Computed values

crystal, space group, case, method, remark, result
SnGeSSe, P21/m, -1% biaxial strain in the (001) plane, rev-vdW-DF2, -, lattice parameter a 4.251 Å; b lattice parameter 3.942 Å; length of lattice vector c 11.33 Å; density 5.290 g/cc; nearest-neighbor distance averaged over all atoms 2.558 Å; min. Ge–1NN distance 2.454 Å
Al5BN3P3, "Cm, #8", at 3 GPa, PBEsol, -, lattice parameter a 12.39 Å; b lattice parameter 3.328 Å; length of lattice vector c 8.189 Å; density 2.880 g/cc; nearest-neighbor distance averaged over all atoms 1.936 Å
intermetallic Mn2Fe3PdNi4, "P4mm, #99", -, PBE, -, lattice parameter a 2.648 Å; length of lattice vector c 17.49 Å; density 8.373 g/cc; nearest-neighbor distance averaged over all atoms 2.533 Å; min. Fe–1NN distance 2.511 Å; distance from iron to the furthest atom in its first coordination sphere 2.683 Å
intermetallic PdNiIn3, "P3m1, #156", -, PBEsol, -, lattice parameter a 4.439 Å; length of lattice vector c 5.426 Å; density 9.138 g/cc; nearest-neighbor distance averaged over all atoms 2.680 Å; min. Ni–1NN distance 2.644 Å; distance from nickel to the furthest atom in its first coordination sphere 3.010 Å
GeSiO4, F-43m, -, PBE, doubtful, lattice parameter a 7.724 Å; ⟨d⟩ from the Ge site to its 4 NNs 1.728 Å
hafnium zirconium titanium nitride HfZr2TiN4, "Pmm2, #25", -, PBE, -, lattice parameter a 3.186 Å; b lattice parameter 4.514 Å; length of lattice vector c 6.375 Å; density 8.419 g/cc; nearest-neighbor distance averaged over all atoms 2.222 Å; min. Ti–1NN distance 2.189 Å
indium aluminum nitride InAlN2, "P3m1, #156", "biaxial ε∥ = -2%, (11-20) plane", PBEsol, -, lattice parameter a 3.273 Å; length of lattice vector c 5.340 Å; density 5.591 g/cc; nearest-neighbor distance averaged over all atoms 1.933 Å; min. N–1NN distance 1.848 Å; distance from nitrogen to the furthest atom in its first coordination sphere 2.151 Å
FeIrNi2, Pmm2, at 3 GPa, PBE, -, lattice parameter a 3.607 Å; b lattice parameter 3.666 Å; length of lattice vector c 7.259 Å; density 12.64 g/cc; nearest-neighbor distance averaged over all atoms 2.521 Å; min. Ir–1NN distance 2.554 Å